Computed values

When Ru(C6H6)(chd) adsorbed on Al-terminated RuAl(100) precovered with 4.3 C2H5 per nm² (1.61 nm² cell, chd: 1,3-cyclohexadiene) is calculated with r2SCAN+rVV10//rev-vdW-DF2 (remark: the same calculation in rev-vdW-DF2 missed its lab check on clean surfaces), the adsorption energy, with more negative values meaning stronger binding is -0.65 eV and the ΔE_ads relative to the clean surface (positive = weaker adsorption) is 0.03 eV.
When Ir(hfac)(CO)2 adsorbed on Ir(111) precovered with 6.2 CH3 per nm² (1.61 nm² cell, hfac: hexafluoroacetylacetonate) is calculated with optB88-vdW//rev-vdW-DF2 (remark: the same calculation in rev-vdW-DF2 missed its lab check on clean surfaces), the adsorption energy, with more negative values meaning stronger binding is -1.80 eV and the ΔE_ads relative to the clean surface (positive = weaker adsorption) is 1.04 eV.
We ran RPBE//rev-vdW-DF2 on Al(N(CH3)2)3 adsorbed on Al/Ni-terminated NiAl(110) precovered with 2.4 Me-amd per nm² (1.64 nm² cell, Me-amd: N,N'-dimethylacetamidinate) (remark: the same calculation in rev-vdW-DF2 missed its lab check on clean surfaces) and found that its adsorption energy, with more negative values meaning stronger binding is 2.55 eV and its ΔE_ads relative to the clean surface (positive = weaker adsorption) is 3.30 eV.
When adsorbed HCl on Si-terminated NiSi2(111) carrying 9.5 pre-adsorbed Cl per nm² (slab cell with a surface area of 1.15 nm²) is calculated with r2SCAN+rVV10//rev-vdW-DF2 (remark: the same calculation in rev-vdW-DF2 missed its lab check on clean surfaces; the surface itself rearranges), the adsorption energy, with more negative values meaning stronger binding is -0.20 eV and the ΔE_ads relative to the clean surface (positive = weaker adsorption) is -0.01 eV.
We ran r2SCAN+rVV10 on HfCp(NMe2)3 adsorbed on bare InP(110) (intact molecule, surface coverage 0.68 nm^-2) (remark: this method missed its lab check) and found that its Ead (negative values indicate attraction to the surface) is -1.41 eV.
We ran RPBE//rev-vdW-DF2 on atomic Cl adsorbed on Co/Si-terminated CoSi(100) precovered with 3.4 CH2CHCH2 per nm² (1.17 nm² cell) (remark: the same calculation in rev-vdW-DF2 missed its lab check on clean surfaces) and found that its adsorption energy, with more negative values meaning stronger binding is -2.79 eV and its ΔE_ads relative to the clean surface (positive = weaker adsorption) is 0.22 eV.
We ran rev-vdW-DF2 on EtOH adsorbed on bare TaC(100) (coverage 0.78 per nm², intact) (remark: the same calculation in r2SCAN+rVV10 missed its lab check) and found that its Ead (negative values indicate attraction to the surface) is -0.92 eV.
We ran RPBE-D3//r2SCAN+rVV10 on O3 adsorbed on GaAs(100)-(2×2), ending in As-S pairs (coverage 0.78 per nm², intact) (remark: not checked against measurements; at best metastable, as a reacted form is lower in r2SCAN+rVV10) and found that its Ead (negative values indicate attraction to the surface) is -1.02 eV.
We ran HSE06-D3//r2SCAN+rVV10 on Zr(NEtMe)4 adsorbed on bare GaN(10-10) (intact molecule, surface coverage 0.55 nm^-2) (remark: not checked against measurements; partly dissociated, with a bond stretched by over 18%) and found that its Ead (negative values indicate attraction to the surface) is -5.01 eV.
We ran rev-vdW-DF2 on PH3/Nb(110), clean surface (intact molecule, surface coverage 0.81 nm^-2) (remark: the same calculation in r2SCAN+rVV10 missed its lab check; partly dissociated, with a bond stretched by over 18%; at best metastable, as a reacted form is lower in r2SCAN+rVV10) and found that its Ead (negative values indicate attraction to the surface) is -1.77 eV.
We ran r2SCAN+rVV10 on the SiH2I2/MgO(100) adsorption system with a bare substrate (intact molecule, surface coverage 0.71 nm^-2) (remark: not checked against measurements) and found that its Ead (negative values indicate attraction to the surface) is -1.47 eV.
We ran rev-vdW-DF2 on MoO2Cl2 adsorbed on Mo(321) with an Al precoverage of 5.4 nm⁻² (slab cell with a surface area of 1.11 nm²) (remark: this method missed its lab check on clean surfaces; it may split as it lands) and found that its adsorption energy, with more negative values meaning stronger binding is -5.27 eV.
When Ru(EtCp)2 adsorbed on hydroxylated bixbyite In2O3(111), with 3.4 bridging OH per nm² (coverage 0.56 per nm², intact) is calculated with ωB97M-V//r2SCAN+rVV10 (remark: not checked against measurements), the Ead (negative values indicate attraction to the surface) is -1.28 eV.
We ran RPBE-D3//r2SCAN+rVV10 on MoO2Cl2 on an unpassivated rutile GeO2(110) surface (intact molecule, surface coverage 0.93 nm^-2) (remark: not checked against measurements; depends on the slab's thickness) and found that its Ead (negative values indicate attraction to the surface) is -1.13 eV.
When WCl5 adsorbed at 3.2 N(CH3)2 nm⁻² precoverage on the Si-terminated tetragonal WSi2(112) surface (slab cell with a surface area of 1.24 nm²) is calculated with RPBE//rev-vdW-DF2 (remark: the same calculation in rev-vdW-DF2 missed its lab check on clean surfaces), the adsorption energy, with more negative values meaning stronger binding is 0.78 eV and the ΔE_ads relative to the clean surface (positive = weaker adsorption) is 2.10 eV.
We ran RPBE//rev-vdW-DF2 on SiH3N(CH3)2 adsorbed on Si-terminated NbSi2(10-12) precovered with 5.2 I per nm² (1.53 nm² cell) (remark: the same calculation in rev-vdW-DF2 missed its lab check on clean surfaces; an adsorbed state may be short-lived) and found that its adsorption energy, with more negative values meaning stronger binding is 0.96 eV.
When SiH3CH3 adsorbed on Ni/Si-terminated NiSi(111) precovered with 1.7 CH2CHCH2 per nm² (1.16 nm² cell) is calculated with r2SCAN+rVV10//rev-vdW-DF2 (remark: the same calculation in rev-vdW-DF2 missed its lab check on clean surfaces), the adsorption energy, with more negative values meaning stronger binding is -0.38 eV and the ΔE_ads relative to the clean surface (positive = weaker adsorption) is 0.03 eV.
We ran r2SCAN+rVV10 on Si2H6 adsorbed on bare Al(111) (coverage 0.91 per nm², intact) (remark: this method missed its lab check) and found that its Ead (negative values indicate attraction to the surface) is -0.29 eV.
We ran rev-vdW-DF2 on adsorbed Al(CH3)3 on Al-terminated Al3Ti(110) carrying 6.4 pre-adsorbed I per nm² (slab cell with a surface area of 1.4 nm²) (remark: this method missed its lab check on clean surfaces; the layer has a lower arrangement that the search missed) and found that its adsorption energy, with more negative values meaning stronger binding is -0.51 eV.
When MoF6(ads) on bare monoclinic-phase HfO2(001) (intact molecule, surface coverage 0.95 nm^-2) is calculated with RPA@PBEsol//r2SCAN+rVV10 (remark: not checked against measurements; partly dissociated, with a bond stretched by over 18%; the surface is metastable, as it has a lower form; at best metastable, as a reacted form is lower in r2SCAN+rVV10; a bond of the surface opens), the Ead (negative values indicate attraction to the surface) is -2.89 eV.
We ran vdW-DF2 on dimethylaluminium isopropoxide adsorbed on bare copper (100) (intact molecule, surface coverage 0.99 nm^-2) (remark: the same calculation in r2SCAN+rVV10 missed its lab check; counts from the monomer, though the vapour can be largely dimers) and found that its Ead (negative values indicate attraction to the surface) is -0.80 eV.
We ran RPBE-D3//r2SCAN+rVV10 on WCl5 adsorbed on a free monolayer of WS2 (coverage 0.72 per nm², intact) (remark: not checked against measurements) and found that its Ead (negative values indicate attraction to the surface) is -0.57 eV.
We ran RPBE//rev-vdW-DF2 on SiHCl3 adsorbed on (112)-oriented, Si-terminated tetragonal MoSi2 after prior adsorption of 8.1 Cl atoms/nm² (slab cell with a surface area of 1.24 nm²) (remark: the same calculation in rev-vdW-DF2 missed its lab check on clean surfaces; the surface itself rearranges; the layer has a lower arrangement that the search missed; may include a further rebuilding of the surface) and found that its adsorption energy, with more negative values meaning stronger binding is 0.29 eV and its ΔE_ads relative to the clean surface (positive = weaker adsorption) is 0.06 eV.
We ran optB88-vdW//rev-vdW-DF2 on ScI3 adsorbed on the I-precovered (5.2 nm⁻²), Al/Sc-terminated Al3Sc(111) surface (slab cell with a surface area of 1.16 nm²) (remark: the same calculation in rev-vdW-DF2 missed its lab check on clean surfaces; an adsorbed state may be short-lived) and found that its adsorption energy, with more negative values meaning stronger binding is -0.84 eV and its ΔE_ads relative to the clean surface (positive = weaker adsorption) is 2.81 eV.
When 1,3-C6H8 on CH3-precovered Ru(0001) (5.9 nm⁻²) (1.02 nm² cell, chd: 1,3-cyclohexadiene) is calculated with r2SCAN+rVV10//rev-vdW-DF2 (remark: the same calculation in rev-vdW-DF2 missed its lab check on clean surfaces), the adsorption energy, with more negative values meaning stronger binding is -1.53 eV and the ΔE_ads relative to the clean surface (positive = weaker adsorption) is 1.35 eV.
We ran HSE06-D3//r2SCAN+rVV10 on Mo(CO)6 adsorbed on hydroxylated β-Ga2O3(010), with 5.8 terminal OH and 5.8 bridging OH per nm² (coverage 0.73 per nm², intact) (remark: not checked against measurements) and found that its Ead (negative values indicate attraction to the surface) is -0.73 eV.
When HCl on η2-CuAl(001), Al/Cu termination, axes chosen so that b < c < a is calculated with rev-vdW-DF2 (remark: this method missed its lab check), the adsorption energy, with more negative values meaning stronger binding is -0.33 eV.
We ran RPBE-D3//r2SCAN+rVV10 on Si2Cl6 on a Si0.5Ge0.5(100) slab with Si-bound OH and Ge-bound H on each dimer, on alternating sides of the row (intact molecule, surface coverage 0.82 nm^-2) (remark: not checked against measurements; one random arrangement of the alloy) and found that its Ead (negative values indicate attraction to the surface) is -0.53 eV.
We ran optB88-vdW//rev-vdW-DF2 on MoI4 adsorbed on silicon-terminated Mo3Si(110) after deposition of 8.9 at./nm² of silicon (slab cell with a surface area of 1.35 nm²) (remark: the same calculation in rev-vdW-DF2 missed its lab check on clean surfaces) and found that its adsorption energy, with more negative values meaning stronger binding is -2.70 eV.
We ran ωB97M-V//r2SCAN+rVV10 on Pt(MeCp)Me3 adsorbed on chlorinated rutile TiO2(110), with 2.6 terminal Cl and 2.6 bridging Cl per nm² (intact molecule, surface coverage 0.87 nm^-2) (remark: not checked against measurements; depends on the slab's thickness) and found that its Ead (negative values indicate attraction to the surface) is -1.06 eV.
When cyclo[CH2CH2CH2CHCH] adsorbed on Mo/N-terminated β-Mo2N(001) is calculated with RPBE//rev-vdW-DF2 (remark: the same calculation in rev-vdW-DF2 missed its lab check), the adsorption energy, with more negative values meaning stronger binding is -0.25 eV and the E_form using CH4 gas and H2 gas as references is 5.12 eV.
We ran RPBE//rev-vdW-DF2 on the H2O adsorbate on the Rh(211) slab with a pre-existing adlayer of 1.7 Cp rings/nm² (slab cell with a surface area of 1.78 nm²) (remark: the same calculation in rev-vdW-DF2 missed its lab check on clean surfaces; the search may have missed a lower arrangement of the layer) and found that its adsorption energy, with more negative values meaning stronger binding is -0.15 eV.